DFT results

[r2SCAN+rVV10] 4H-SiC(000-1) (top C atoms each bonded to one H) after replacing 1.0 H/nm² with Cl, reaction H(surface) + HCl(g) → Cl(surface) + H2(g), 0.98 nm² surface cell (remark: this method missed its lab check on metals; on the hexagonally stacked one of this polytype's two terraces): mean differential reaction energy over the range from zero to this coverage = 0.68 eV
[r2SCAN+rVV10] Mg/Mo co-substituted Pca2₁ ZrO2 (Mg on 6.25% of cation sites, Mo on 6.25% of cation sites), zero stress, single Zr28Mg2Mo2O64 SQS, homogeneous polarization switching via the tetragonal phase: V/N_cation at the transition state = 33.86 Å^3, computed E_g (at the transition state) = 2.44 eV